Within DFT (r2SCAN), ThAgZn (P63/mmc) is found to have a bulk modulus B of 87 GPa. La2CoHfO6 (P21/c) was studied in r²SCAN+U, where its bulk modulus B equals 158 GPa. Ti5B6 (Cmmm) was studied in DFT-PBEsol, where its bulk modulus B equals 230 GPa. Within DFT-PBEsol, LaHfN2 (R-3m) is found to have a bulk modulus B of 190 GPa. CuHg2Be2GaTe6 (P2221) was studied in r²SCAN+rVV10, where its bulk modulus B equals 53 GPa. Within DFT (r2SCAN), Mg8B12O25Te (P-43m) is found to have a bulk modulus B of 173 GPa. potassium carbodiimide (K2CN2) (C2/m) was studied in r²SCAN+rVV10, where its bulk modulus B equals 37 GPa. KGaTe2 (I4/mcm) was studied in DFT (r2SCAN), where its bulk modulus B equals 21 GPa. Within r²SCAN+rVV10, Cu2CdSnPo4 (I-42m) is found to have a bulk modulus B of 45 GPa. Li2Mg2Mo3O8 (Cm) was studied in DFT-PBEsol, where its bulk modulus B equals 161 GPa. Within DFT (r2SCAN), MnFe3Al (P21/c) is found to have a bulk modulus B of 123 GPa. Mg5Mn2O8 (Immm) was studied in r²SCAN+U, where its bulk modulus B equals 150 GPa. Within r²SCAN+rVV10, scheelite-type NaBiMo2O8 (I-4) is found to have a bulk modulus B of 83 GPa. CaF2 (Fm-3m) was studied in r²SCAN+rVV10, where its bulk modulus B equals 93 GPa. When it is measured, the bulk modulus is 82.74 GPa. Within r²SCAN+U, CuMn3O7 (P-1) is found to have a bulk modulus B of 111 GPa. cesium metaborate (CsBO2) (Pnma) was studied in r²SCAN+rVV10, where its bulk modulus B equals 39 GPa. NbGaGe (Fdd2) was studied in DFT (r2SCAN), where its bulk modulus B equals 148 GPa. PbAl4O8 (C2/m) was studied in DFT (r2SCAN), where its bulk modulus B equals 164 GPa. Within DFT (r2SCAN), FeNi8Ga3 (Immm) is found to have a bulk modulus B of 197 GPa. Cs3TiS3 (Cmce) was studied in DFT (r2SCAN), where its bulk modulus B equals 18 GPa. Within DFT (r2SCAN), RhPdAl2 (Pmma) is found to have a bulk modulus B of 190 GPa. Ba7Fe8PdAs16O44 (Pm) was studied in r²SCAN+U, where its bulk modulus B equals 64 GPa. Within DFT (r2SCAN), ZrRuB (P-62m) is found to have a bulk modulus B of 236 GPa. Within r²SCAN+rVV10, Ca4Be3(SeO4)F12 (P-4m2) is found to have a bulk modulus B of 85 GPa.